Calculated properties

| compound | space group | method | result |
|---|---|---|---|
| α-antimony telluride | - | r2SCAN+rVV10 | total magnetic moment per atom 0.0 Bohr magnetons per atom |
| triclinic sodium orthotitanate | No. 2 | an optimally tuned hybrid (PBE-based) | theoretical E$_g$,dir − E$_g$,fund (OT hybrid functional) 0.06 eV; optimally tuned short-range exact-exchange fraction 27.5 %; Wannier function spread (tuning orbital) 1.05 Å² |
| (101)-oriented tetragonal NdMgAsO surface | No. 129 | r2SCAN+rVV10 | surface energy σ 1.1 J/m2 |
| monoclinic Li$_3$BiZn$_2$O$_6$ | No. 12 | DFT-r2SCAN | ΔE$_f$ -1.6 eV atom⁻¹ |